Q: What does r²SCAN give for a Ru-on-Ir substitution (4-fold site) in orthorhombic Y2Ir3PdGa4 (C222) (1-in-9 replacement)?
A: The unit-cell parameter a is 5.875 Å, the unit-cell edge length b is 5.878 Å, the c-axis lattice parameter is 10.40 Å, the mean dopant–neighbour distance over the 4 closest atoms is 2.459 Å and the change in cell volume per atom is 0.031 %.

Q: What does GGA-PBEsol give for the tetragonal Zr4NiBi2(101) surface (I4/mcm) (film thickness 11.5 Å)?
A: The workfunction is 3.58 eV.

Task: estimate the LDA result for a neutral vacant Te site (site 3 of 3) in monoclinic Hf3S2SeTe3 (Cm) (cell size N_atoms = 27).
Answer: D(E) averaged from about 0.4 eV below to about 0.4 eV above EF 0.377 states/eV per atom

Q: What does MACE-MPA-0 (machine-learned potential) give for rhombohedral InGa6P7 (R3)?
A: The formation enthalpy is -0.39 eV/atom.

Q: What does HSE give for Cs2Ag2CrTe4 (C2/m)?
A: The calculated bandgap is 0.00 eV.

Task: estimate the HSE result for the orthorhombic Sc2Te3(100) surface (Fddd) (film thickness 4.1 Å).
Answer: mean NN distance 2.729 Å, film thickness t from the outermost nuclear positions 3.234 Å and shortest interatomic distance 2.686 Å

Q: What does TASK give for the orthorhombic SrO2(001) surface (Immm) (film thickness 9.7 Å)?
A: The valence band maximum below the vacuum level is 3.10 eV.

Q: What does HSEsol give for the tetragonal LaCuCoP2(100) surface (I-4m2) (film thickness 5.9 Å)?
A: The D(E) averaged from about 0.2 eV below to about 0.2 eV above EF is 0.272 states/eV per atom, the spin polarization ratio near the Fermi energy is -26.09 % and the largest atomic spin magnetic moment is 1.784 Bohr magnetons.

Task: estimate the PET-MAD-S 1.6 (machine-learned potential) result for HfSnS2 (R-3m).
Answer: wavenumber of the lowest-lying optical phonon at the Brillouin zone centre (negative if imaginary) 32.00 cm^-1

Q: What does PBEsol+DMFT give for a neutral vacant Ni site in tetragonal La2NiN2 (I4/mmm) (cell size N_atoms = 25)?
A: The largest long-lived d-shell local moment in the paramagnetic state is 0.021 Bohr magnetons and the highest instantaneous on-site magnetic moment of the d electrons is 0.832 Bohr magnetons.

Task: estimate the GGA-PBEsol result for a neutral vacant Rb site (14-fold site) in tetragonal Rb5NaO2Te (P4/mmm) (cell size N_atoms = 36).
Answer: cell spin magnetic moment 1 Bohr magnetons and largest atomic spin magnetic moment 0.181 Bohr magnetons

Task: estimate the r2SCAN+D3(BJ) result for a sheet of VPt4S3Se7 (Cm) (1 layer).
Answer: largest atomic spin magnetic moment 1.341 Bohr magnetons

Q: What does r²SCAN give for Au substituting for Zn in Na2CaZn2O4 (C2/m) (1 in 6)?
A: The cell spin magnetic moment is 1 Bohr magnetons and the largest atomic spin magnetic moment is 0.218 Bohr magnetons.

Task: estimate the HSE result for triclinic CuInSnTe3Se (P1).
Answer: formation enthalpy -0.36 eV/atom

Task: estimate the HSE result for a N-on-C substitution in tetragonal Ta4NbC4 (I4/m) (1-in-16 replacement).
Answer: D(E) averaged from about 0.4 eV below to about 0.4 eV above EF 0.268 states/eV per atom

Q: What does TM give for monoclinic Au5Cu2 (C2/c)?
A: The D(E) averaged from about 0.4 eV below to about 0.4 eV above EF is 0.314 states/eV per atom.